Crystal & System & Functional & Remark & Fraction of the surface covered by the molecules' van der Waals spheres & Diameter of the widest opening [Å] & Mean height of the molecules' top atoms above the surface [Å] \\
\hline
Ru(0001), with a quarter layer of O in hcp hollows (2×2) & full inhibitor layer of aniline (bound by aniline → C6H6N* + ½ H2), 1.76 nm² cell, 4.0 molecules per nm² & r2SCAN+rVV10 & some protons have moved & 0.94 & 1.1 & 4.9 \\